Calculated properties

Ru2Ni (space group Cmcm) / DFT (r2SCAN) / real permittivity ε′ at 633 nm: -17 / optical dielectric constant (imaginary part, 633 nm): 54
AgY6Te3Se2 (space group C2/m) / r2SCAN+rVV10 / real permittivity ε′ at 633 nm: -1.1 / optical dielectric constant (imaginary part, 633 nm): 7.2
PdNiTe4 (space group P2/m) / r2SCAN+rVV10 / real permittivity ε′ at 633 nm: -18 / optical dielectric constant (imaginary part, 633 nm): 21
Ni3RhSe4 (space group P-43m) / DFT (r2SCAN) / real permittivity ε′ at 633 nm: -6.3 / optical dielectric constant (imaginary part, 633 nm): 12
ordered Sr0.5Ca0.5RuGe (space group P4mm) / DFT (r2SCAN) / real permittivity ε′ at 633 nm: 4.3 / optical dielectric constant (imaginary part, 633 nm): 14
Ru2ZrAl (space group P4/mmm) / DFT (r2SCAN) / real permittivity ε′ at 633 nm: 13 / optical dielectric constant (imaginary part, 633 nm): 12
LaCuAsO (space group P4/nmm) / DFT (r2SCAN) / real permittivity ε′ at 633 nm: 8.2 / optical dielectric constant (imaginary part, 633 nm): 0.94
InRhNiLa (space group Pmma) / DFT (r2SCAN) / real permittivity ε′ at 633 nm: -4.1 / optical dielectric constant (imaginary part, 633 nm): 16
Ag3Pt7 (space group Amm2) / DFT (r2SCAN) / real permittivity ε′ at 633 nm: -17 / optical dielectric constant (imaginary part, 633 nm): 23
CaSbTe2 (space group P4/mmm) / r2SCAN+rVV10 / real permittivity ε′ at 633 nm: -5.3 / optical dielectric constant (imaginary part, 633 nm): 6.7
La4O2Se3 (space group C2/m) / DFT (r2SCAN) / real permittivity ε′ at 633 nm: 2.1 / optical dielectric constant (imaginary part, 633 nm): 1.9
Mn2VNb (space group P4/mmm) / DFT (r2SCAN) / real permittivity ε′ at 633 nm: 5.9 / optical dielectric constant (imaginary part, 633 nm): 18